Computed values

compound; space group; case; theory; remark; result
bare w-ZnO(10-10); -; "C atom (in C2H6Ga; bonded to 3 H and Ga; one of 2 alike) of the adsorbed product of the step GaMe3 → GaMe2* + Me*, 0.75 nm⁻² coverage"; r2SCAN+rVV10; the product may have lower forms; "minimum C–H bond length 1.09 Å; largest bond length d(C–H) 1.10 Å; bond length d(C-Ga) 1.97 Å; z − z(top heavy atom of the adsorbate-free surface) 2.5 Å"
monoclinic HfO2(001) fluorinated with 7.6 bridging F per nm², then with O replaced by 2 F at a density of 0.9 per nm²; -; recoil ejection of HfF from the surface, single trajectory, E_recoil = 27.05 eV, HfF with its bridging ligands kicked collectively along the outward normal, 5 Hf–O + 1 Hf–F + 1 F–Hf bonds to the surface, Hf depth 2.23 Å below the top atom, cell area 1.06 nm², 0 K, leaving fragment = kicked atoms + ligands still attached − any lost; r2SCAN molecular dynamics; -; "rise of the departing fragment at a time of 87.99 fs 3.54 Å; rise of the departing fragment at a time of 104.06 fs 4.01 Å; rise of the departing fragment at a time of 124.35 fs 4.52 Å; rise of the departing fragment at a time of 146.35 fs 5.03 Å; rise of the departing fragment at a time of 167.07 fs 5.52 Å; rise of the departing fragment at a time of 191.78 fs 6.03 Å"
bare MgO(100) facet; -; "reaction Si2Cl6 → SiCl3* + SiCl3* (dissociative adsorption; SiCl3 = trichlorosilyl), surface cell area 1.41 nm²"; rev-vdW-DF2//r2SCAN+rVV10; not checked against measurements; reaction energy ΔE, separated reactants → product -1.19 eV
(10-10)-oriented AlN whose outermost Al atoms each carry one NH2 and whose outermost N atoms each carry one H; -; "Ta atom (in H7N3Ta; bonded to 3 N, and to 2 N of the surface) of the adsorbed product of the step N-H* + N-Ta(NH2)4* → (N)2Ta(NH2)3* + NH3 (earlier: TaCl5 binds at N-H and loses Cl as HCl, then NH3 replaces the grafted group's Cl with NH2, releasing HCl (four times)), 1.08 nm⁻² coverage"; r2SCAN ΔSCF on r2SCAN+rVV10 geometries; "its lab check passed, but had no case like this; one NH2 had gained or lost an atom beforehand, which the equation doesn't show; its calibration, in a metal, may not carry over; the product may have lower forms; less sure for a transition metal in a compound"; Ta 4f7/2 core ionization energy (relative to the vacuum level of the surface with no adsorbate, calibrated using one experimental peak) 28.42 eV
outward migration of fluorine at the Co/Si-terminated (110) surface of CoSi2; -; weakest-bound F_ads of 8 per cell (9.9 atoms nm⁻²), starting 2.15–4.3 Å below the surface and ending in the first 2.15 Å below it, both at minimum-energy sites, coadsorbates staying on the surface; RPBE + harmonic transition-state theory on rescaled rev-vdW-DF2 geometries and vibrations; "not checked against measurements; the shallow and deep sites lie at nearly one depth; the layer reconstructs the surface, and other reconstructions may be lower; a host atom moved far off its site"; "log₁₀[k(200 °C)/s⁻¹] 5.8; log₁₀[k(300 °C)/s⁻¹] 7.0; log₁₀[k(400 °C)/s⁻¹] 7.9"
hexagonal La2O3; -; B interstitial defect, ground-state configuration along the migration path; r2SCAN; "a rival form or path lies close; the supercell may bias an open shell's anisotropy; not checked against measurements"; "minimum principal component of the elastic dipole tensor, charge state -1, Fermi level at the valence band maximum (positive for expansion) 16.0 eV; middle eigenvalue of the elastic dipole tensor, charge state -1, E_F at the valence band maximum (positive for lattice expansion) 17.8 eV; P_max(q = -1, E_F = E_VBM), largest eigenvalue of the elastic dipole tensor (positive = expansion) 20.2 eV"
uncovered (111) face of palladium; -; "Ge atom (in GeH; bonded to H, and to 3 Pd of the surface) of reacted GeH4 (split into GeH (on Pd) and 3 × H (on Pd)), 0.95 nm⁻² coverage"; r2SCAN+rVV10; other products may be lower; "bond length d(Ge-H) 1.54 Å; adsorbate–surface Ge–Pd bond length 2.34 Å; z − z(top heavy atom of the adsorbate-free surface) 1.8 Å"
amorphous GaZnO_x (Ga/Zn = 1/2); -; "H atom (neighbours Ga at 1.56 Å (which has 3 O); nearest O at 2.58 and 2.69 Å) at interstitial H (charge -1; as H on metal; nearest metals Ga at 1.6 Å, Ga at 2.4 Å, Zn at 3.0 Å, Zn at 3.2 Å and Zn at 3.3 Å)"; r2SCAN; "such values missed their lab check, which had only other elements; a learned potential made the glass; usually not the lowest form at this charge; includes a lasting rearrangement of the glass"; "²H quadrupole coupling constant C_Q 0.077 MHz; electric-field-gradient (EFG) asymmetry η 0.07"
intermediate formed when B(CH2CH3)(CH3)2 undergoes gas-phase ligand exchange with Zn(C2H5)2 to yield B(CH2CH3)2(CH3) and Zn(C2H5)(CH3); -; total spin 0, having both the existing and the new bonds; r2SCAN-D4//ωB97X-D3(BJ); not checked against measurements; enthalpy change from the free reactants at 298 K -4.6 kJ mol⁻¹
amorphous-phase SrTiO3; -; reaction Sr-O + HCl → Sr-Cl + H-O of one molecule with one Sr-O bond, lowest identified by screening such bonds; rev-vdW-DF2 on r2SCAN+rVV10 geometries; "the same calculation in r2SCAN+rVV10 missed its lab check on reaction energies; a learned potential made the glass; the search is unsure in glasses with a metal; the attacked bond doesn't fully break"; ΔE_rxn (vs. free molecule + empty glass, negative = favourable) -1.77 eV
o-Hf0.5Zr0.5O2 layer with a TiN(111) electrode on each side; -; "O atom (bonded to 2 Hf at 2.13 Å and 2 Zr at 2.17 to 2.39 Å; 2.7 Å from the defect's centre; 3.8 Å into the orthorhombic Hf0.5Zr0.5O2 from the electrode's outer plane that the polarization points away from) at an O vacancy (1.4 Å outside the electrode's outer plane that the polarization points away from) in a stack"; r2SCAN; "one small model of the interface; the stack's own moments are left out"; oxygen net charge from Bader partitioning of the ground-state density -1.39 e
Br-precovered Mo(110) (6.2 Br per nm²) with adsorbed MoBr2; -; 1.12 nm² surface supercell; rev-vdW-DF2; -; "d_min(Mo_ads-Mo_surf) 2.49 Å; d(Br_ads–Mo_surf), shortest 2.66 Å; maximum Mo-Br bond length within the adsorbate 2.51 Å"
OH-terminated α-Al2O3(0001) with 15.3 bridging OH nm⁻²; -; "band of the O-H stretch of hydrogen-bonded OH bonded to two Al (the higher in wavenumber of 2 such; 3 modes per cell) at the reacting site after the step O-H* + Si(nPr)Cl3 → O-Si(nPr)Cl2* + HCl, 1.4 nm² supercell"; PBEsol; "not checked against measurements; the product may have lower forms; rough, from few k-points"; IR intensity per cell summed over both in-plane directions 1100 km/mol
a-In–Ga–Zn–O with cation ratio In:Ga:Zn = 2:1:3; -; O atom (bonded to 2 In and 2 Ga at 1.85 to 2.50 Å), no defects, quench #6; r2SCAN with semicore states; "such values missed their lab check; a learned potential made the glass; the sign means little, as η is near 1"; C_Q(¹⁷O) -3.52 MHz
monoclinic Ga2O3; -; complex of a F-for-O substitution and a Ti-for-Ga substitution, charge +1, spin 1/2, on the O site with 3 Ga at a mean 1.91 Å and the Ga site with 6 O at a mean 2.00 Å, about C1 symmetry, nucleus: Ga with 4 O at 1.83 to 1.86 Å, 3.34 Å from the atom with the most spin; r2SCAN on HSE06 geometries; "rough, as it's sensitive to the k-mesh; the isotropic part lacks core polarization; in a test radical the isotropic part was over 25% off the all-electron value"; "isotropic hf interaction constant a of ⁶⁹Ga 45.5 MHz; dipolar hyperfine coupling T(⁶⁹Ga) (A∥ = A_iso + 2T) 1.42 MHz"
gaseous IrCp(CO)(PMe3); -; name: carbonyl(cyclopentadienyl)(trimethylphosphine)iridium; G0W0@ωB97X-D3(BJ)//ωB97X-D3(BJ); not checked against measurements; "binding energy of the occupied level numbered 7 from the HOMO, degenerate sets counted once 11.2 eV; binding energy of the occupied level numbered 8 from the HOMO, degenerate sets counted once 12.2 eV; binding energy of the occupied level numbered 9 from the HOMO, degenerate sets counted once 13.1 eV; binding energy of the occupied level numbered 10 from the HOMO, degenerate sets counted once 13.8 eV; binding energy of the occupied level numbered 11 from the HOMO, degenerate sets counted once 13.9 eV; binding energy of the occupied level numbered 12 from the HOMO, degenerate sets counted once 14.1 eV"
ZrC; Fm-3m; B trapped at a vacancy of Zr, B next to 4 C, host C displaced off the lattice sites; r2SCAN; "not checked against measurements; the lone vacancy reconstructs, with host C displaced off the lattice sites"; "interstitial B–vacancy binding energy without zero-point correction (positive = attractive) 4.02 eV; E_bind(B_i–vacancy) incl. ZPE (attraction positive) 4.05 eV"
an extra Sc atom in hydrogenated amorphous silicon nitride (SiN:H) with 20% H; -; charge 0, mean over cells' lowest sites; HSE06 on r2SCAN geometries; "not checked against measurements; the glass is a bond-switching model; the guest binds to a flaw of the glass in some cells"; insertion energy relative to an isolated Sc atom -4.37 eV
CH3CH2OH on Ru(0001) with 1.9 chd nm⁻² preadsorbed; -; 1.59 nm² cell, chd: 1,3-cyclohexadiene; RPBE//rev-vdW-DF2; "the same calculation in rev-vdW-DF2 missed its lab check on clean surfaces; the clean surface's cell may differ in width"; coverage-induced change in adsorption energy from the clean surface (positive if weaker) 0.27 eV
gas-phase reaction YCl3 + HCOOH → Y(HCOO)Cl2 + HCl; -; -; ωB97X-D3(BJ); -; "S(TS) − S(separated reactants) at 298 K and 1 bar on the singlet spin surface -161.7 J/(mol K); vibrational zero-point component of Δ‡H on the singlet PES referenced to the separated reactants -9.5 kJ mol⁻¹"
H-covered Si(001)-2×1 with rebonded SB steps; -; reaction SiH3(g) + H* → SiH4(g) (abstraction by a radical) at a surface Si atom that is rebonded to a step, 4.73 nm² cell; RPBE//r2SCAN+rVV10; "r2SCAN+rVV10 missed its lab check on barriers; a barrierless path may exist; the surface has already gained unpaired spins"; E_a (relative to the adsorbed state) 0.18 eV
[Rh(NH3)6]3+ in water; -; octahedral, S = 0; ωB97M-V/SMD//B3LYP-D4 with no outer waters; -; "Rh IAO atomic charge 1.17 e; ⟨q_IAO(NH3)⟩ per ligand 0.30 e; IAO charge on the most positive H 0.349 e"
amorphous InZnO_x (In/Zn = 1/2); -; "Zn atom (bonded to 4 O; 3.16 Å from the defect) at an O vacancy (charge +2; the missing O was bonded to 2 In and 2 Zn; nearest metals Zn at 2.3 Å, Zn at 2.3 Å, In at 2.7 Å, In at 3.0 Å and Zn at 3.0 Å)"; r2SCAN; "not checked against measurements; a learned potential made the glass; without the cell's charged background, about 0.2 eV higher per unit of positive charge; with the core hole its sign may differ"; "Zn 1s binding energy shift in the initial-state approximation, relative to the Zn mean in the pristine film 0.02 eV; defect-induced initial-state shift in the Zn 1s binding energy of the same atom -0.28 eV"
the gas-phase ligand exchange HfHF3 + AlH3 → HfH2F2 + AlH2F; -; -; collision-limit rate theory on ωB97M-V//ωB97X-D3(BJ); "not checked against measurements; no saddle was found, and the real rate may be far lower; the pair may be trapped as a complex"; "log10 of the upper-bound bimolecular rate constant in cm³/(molecule·s) at 100 °C (high-pressure limit) -14.4; log10 of the upper-bound bimolecular rate constant in cm³/(molecule·s) at 200 °C (high-pressure limit) -13.2; log10 of the upper-bound bimolecular rate constant in cm³/(molecule·s) at 300 °C (high-pressure limit) -12.3; log10 of the upper-bound bimolecular rate constant in cm³/(molecule·s) at 400 °C (high-pressure limit) -11.7"